At the PBEsol level, Al1 As1 Ga2 P2 in #44 (+1% (010) biaxial strain) (remark: without LO-TO splitting) shows an ω_max(Γ) of 422 cm^-1.
According to HSE06, Ge2 Mg1 Pd1 Sr1 in #119 ([100], [001] shear strain component = +1.5%) (remark: without LO-TO splitting) has an ω_max(Γ) of 280 cm^-1.
According to HSE06, Zn1 Zr2 in #12 has a computed band gap of 0.00 eV.
At the r²SCAN+D3(BJ) level, Cd2 Mg1 Se4 Zn1 in #8 shows a CBM effective mass of 0.14 m₀.
At the HSE06 level, Ga2Al3P5 in I-4m2 shows a computed band gap of 2.25 eV.
At the PBEsol level, K1 Li1 S2 Sn1 in #12 (remark: without LO-TO splitting) shows an ω_max(Γ) of 453 cm^-1.
At the r²SCAN+D4 level, La6 O1 S1 Te4 in #12 shows a V/N of 29.2 A^3/atom.
According to evGW@r²SCAN, BiAsO4 (bismuth arsenate) in #88 has a computed band gap of 5.17 eV.
At the HSE06 level, O1 Sc2 Zn1 in #160 shows a mean density of states in a window of roughly ±0.2 eV centred on E_F of 0.526 states/eV per atom and a mean Fermi speed of 3.417 10⁵ m/s.
At the r2SCAN level, RbNaNb2O6 in Pm (on the lattice of KNaNb2O6) shows a frequency of the lowest Γ-point optical mode (negative values denote imaginary frequencies) of 45.71 cm^-1, an average high-frequency dielectric constant of 4.931 and a direction-averaged n(0) of 2.221.
According to PBEsol, Al2 Cu3 Ni1 in #164 has an elastic tensor component C33 of 282.8 GPa, an elastic tensor component C44 of 53.39 GPa, a ν_H of 0.327, a longitudinal acoustic velocity (polycrystalline average) of 5.642 km s⁻¹, a transverse sound velocity v_t of the polycrystalline aggregate of 2.863 km s⁻¹ and a Θ_D (elastic) of 413.2 K.
At the r2SCAN level, Mo5 Sc1 in #12 ((001) plane strained biaxially by +1.5%, remaining dimensions unchanged) shows a frequency of the lowest Γ-point optical mode (negative values denote imaginary frequencies) of 133.4 cm^-1.